With r²SCAN, we obtain for a sheet of MoSe2 (+1% biaxial strain in its plane) an average nearest-neighbor distance ⟨d_NN⟩ of 2.540 Å, a z_max − z_min of the atomic positions of 3.288 Å, a shortest Se nearest-neighbour distance of 2.540 Å and a distance from selenium to the furthest atom in its first coordination sphere of 2.540 Å.
With GGA-PBE, we obtain for Nb2Se3 in #11 (+2.4% uniaxial strain along [100], other dimensions held) an average nearest-neighbor distance ⟨d_NN⟩ of 2.594 Å, a shortest Se nearest-neighbour distance of 2.535 Å and a distance from selenium to the furthest atom in its first coordination sphere of 3.111 Å.
Calculations on CuAgLa in #187 (+2.25% shear strain between [1-100] and [11-20]) with GGA-PBE yield an average nearest-neighbor distance ⟨d_NN⟩ of 2.834 Å, a shortest Ag nearest-neighbour distance of 2.637 Å and a distance from silver to the furthest atom in its first coordination sphere of 2.652 Å.
Calculations on SnZrPb2Se6 in #8 (+0.75% shear strain between [100] and [010]) with r²SCAN yield an average nearest-neighbor distance ⟨d_NN⟩ of 2.595 Å, a shortest Sn nearest-neighbour distance of 2.479 Å and a distance from tin to the furthest atom in its first coordination sphere of 2.630 Å.
Calculations on NbScO4 in #4 (on the lattice of YNbO4) with GGA-PBE yield an average nearest-neighbor distance ⟨d_NN⟩ of 2.011 Å and a mean distance between the scandium site and the 7 closest atoms of 2.263 Å.
Calculations on Pd6GeSi2 in #189 (+1.5% uniaxial strain along [11-20], other dimensions held) with r²SCAN yield an average nearest-neighbor distance ⟨d_NN⟩ of 2.488 Å, a shortest Ge nearest-neighbour distance of 2.519 Å and a distance from germanium to the furthest atom in its first coordination sphere of 2.630 Å.
Calculations on Bi5GaIn4 in #160 (on the lattice of In4GaSb5) with GGA-PBE yield an average nearest-neighbor distance ⟨d_NN⟩ of 2.822 Å and a mean distance between the bismuth site and the 4 closest atoms of 2.840 Å.
Calculations on Zn3K2P2I2 in #46 (on the lattice of K2Zn3P2Br2) with GGA-PBE yield an average nearest-neighbor distance ⟨d_NN⟩ of 2.679 Å and a d_avg (I site to first-shell neighbours) of 2.991 Å.
Calculations on a sheet of TaS2 with GGA-PBE yield an average nearest-neighbor distance ⟨d_NN⟩ of 2.483 Å, a z_max − z_min of the atomic positions of 3.127 Å, an a-axis lattice constant of 3.340 Å and a mean distance between the tantalum site and the 6 closest atoms of 2.483 Å.
With GGA-PBE, we obtain for GaAlIn3N2P3 in #8 (on the lattice of In3AlGaN2As3) an average nearest-neighbor distance ⟨d_NN⟩ of 2.227 Å and a mean distance between the phosphorus site and the 4 closest atoms of 2.541 Å.
With GGA-PBE, we obtain for GePbCSn in #115 (-2.4% biaxial strain in the (001) plane, other dimensions held) an average nearest-neighbor distance ⟨d_NN⟩ of 2.407 Å, a shortest Sn nearest-neighbour distance of 2.264 Å and a distance from tin to the furthest atom in its first coordination sphere of 2.585 Å.
With GGA-PBEsol, we obtain for GeSi5C6 in #156 (on the lattice of SnSi5C6) an average nearest-neighbor distance ⟨d_NN⟩ of 1.932 Å and a mean distance between the germanium site and the 4 closest atoms of 1.979 Å.